DFT results

We ran r²SCAN on GaNb(PO4)2(SO4) [Cc] (remark: has imaginary modes) and found that its ε$_{∞}$ is 3.06, its optical index n is 1.75, its linear birefringence is 0.050, its reflectivity below the band gap is 0.074, its optical polarizability is 22.4 Å³ per formula unit and its maximum polar-mode LO frequency ω$_{LO}$ is 1347 cm^-1.
We ran r2SCAN and r2SCAN+rVV10 on Cu2MoS4 [P-42m] and found that its ε$_{∞}$ is 6.38, its ionic dielectric constant ε$_{ion}$ is 0.39, its optical index n is 2.53, its linear birefringence is 0.517, its reflectivity below the band gap is 0.187 and its optical polarizability is 22.8 Å³ per formula unit.
We ran r²SCAN on KLi$_{6}$BiO$_{6}$ [R$\bar{3}$m, #166] and found that its K RMS displacement per axis at 298 K is 0.135 angstrom, its Li RMS displacement per axis at 298 K is 0.100 angstrom, its Bi RMS displacement per axis at 298 K is 0.063 angstrom and its O RMS displacement per axis at 298 K is 0.085 angstrom.
When electrons in Ba3HfF10 [Cmcm] is calculated with r2SCAN+SOC (remark: The electrons are so heavy that they may hop rather than move in bands, which the calculation assumes), the maximum power factor per unit relaxation time (PF/τ) at 300 K is 4.2 ×10¹⁰ W/(m K² s), the maximum power factor per unit relaxation time (PF/τ) at 600 K is 4.0 ×10¹⁰ W/(m K² s) and the maximum power factor per unit relaxation time (PF/τ) at 900 K is 3.2 ×10¹⁰ W/(m K² s).